amorphous InGaZnO4 with a low mass density of 5.24 g cm⁻³, O atom (bonded to 1 In, 1 Ga and 1 Zn; 2.63 Å from the defect) at an O vacancy holding two H (charge +2; as one H on metal and a hydroxyl; the missing O was bonded to 2 In and 2 Zn; nearest metals In at 2.0 Å, In at 2.2 Å, Zn at 2.2 Å, Zn at 2.3 Å and Ga at 3.4 Å)
functional: LAK on r2SCAN geometries
remark: such values missed their lab check; a learned potential made the glass; the sign means little, as η is near 1
¹⁷O quadrupolar coupling constant C_Q: -2.43 MHz